Calculated properties

Sc4Bi3Te (space group Cmmm)
functional: r2SCAN+rVV10
formation energy per atom: -0.98 eV per atom

K2Li2US4 (space group C2/m)
functional: DFT-r2SCAN
formation energy per atom: -1.68 eV per atom

orthorhombic Mg2SiZn (space group Amm2)
functional: DFT-r2SCAN
formation energy per atom: -0.07 eV per atom

Na2AuF8 (space group C2/m)
functional: DFT-r2SCAN
formation energy per atom: -1.69 eV per atom

Y2PtAu3Ga4 (space group P-4m2)
functional: DFT-r2SCAN
formation energy per atom: -0.74 eV per atom

CoGaAlO4 (space group P4122)
functional: r2SCAN+U
formation energy per atom: -2.39 eV per atom

monoclinic NiO8Ru2Tl (space group C2/m)
functional: r2SCAN+U
formation energy per atom: -0.98 eV per atom

Ga4SnTe7 (space group Pmn21)
functional: r2SCAN+rVV10
formation energy per atom: -0.34 eV per atom

tetragonal F4KPu (space group P4/mmm)
functional: r2SCAN+U
formation energy per atom: -3.83 eV per atom

monoclinic LiPu2Rb3Se6 (space group C2/m)
functional: r2SCAN+rVV10
formation energy per atom: -1.55 eV per atom

monoclinic As2PSbSr6 (space group P2_1/c)
functional: r2SCAN+rVV10
formation energy per atom: -1.22 eV per atom

monoclinic K3LiO4Pt (space group C2/c)
functional: DFT-r2SCAN
formation energy per atom: -1.39 eV per atom

BaRh2Ga (space group R-3m)
functional: DFT-r2SCAN
formation energy per atom: -0.51 eV per atom

cubic PdPt2Se4 (space group Fd-3m)
functional: DFT-r2SCAN
formation energy per atom: -0.40 eV per atom

monoclinic Br4NaTi (space group P2/m)
functional: r2SCAN+U+rVV10
formation energy per atom: -1.54 eV per atom

hexagonal HfNiSi (space group P6_3mc)
functional: DFT-r2SCAN
formation energy per atom: -0.86 eV per atom

cubic Cu4PdPt (space group F-43m)
functional: DFT-r2SCAN
formation energy per atom: -0.07 eV per atom

rhombohedral Li4Pm3Te8Tm (space group R-3m)
functional: r2SCAN+rVV10
formation energy per atom: -1.52 eV per atom

orthorhombic Ce2Se6Tl (space group Immm)
functional: r2SCAN+rVV10
formation energy per atom: -1.38 eV per atom

Y5Ga2Bi (space group I4/mcm)
functional: DFT-r2SCAN
formation energy per atom: -0.71 eV per atom

rhombohedral BaFPt (space group R-3m)
functional: DFT-r2SCAN
formation energy per atom: -2.46 eV per atom

koettigite (Zn3(AsO4)2·8H2O)
functional: r2SCAN+rVV10
formation energy per atom: -1.26 eV per atom

monoclinic BrCl5Fe (space group C2)
functional: r2SCAN+U+rVV10
formation energy per atom: -0.47 eV per atom

orthorhombic Li2MgSe4Si (space group Pmn2_1)
functional: DFT-r2SCAN
formation energy per atom: -1.14 eV per atom

monoclinic AcNp2Te6Tl3 (space group C2/m)
functional: r2SCAN+rVV10
formation energy per atom: -1.12 eV per atom

Y3MgC (space group Pm-3m)
functional: DFT-r2SCAN
formation energy per atom: -0.30 eV per atom

monoclinic Sn3Zr2 (space group C2/m)
functional: DFT-r2SCAN
formation energy per atom: -0.40 eV per atom

monoclinic Ba3BiO9Pd2 (space group C2/c)
functional: DFT-r2SCAN
formation energy per atom: -1.75 eV per atom

Sr2NCl3 (space group C2/m)
functional: r2SCAN+rVV10
formation energy per atom: -2.30 eV per atom

orthorhombic BaBiF5 (space group Pbcm)
functional: DFT-r2SCAN
formation energy per atom: -3.28 eV per atom

triclinic Ag2Br8IK (space group P-1)
functional: r2SCAN+rVV10
formation energy per atom: -0.45 eV per atom

tetragonal CuRhScSi2 (space group I-4m2)
functional: DFT-r2SCAN
formation energy per atom: -0.76 eV per atom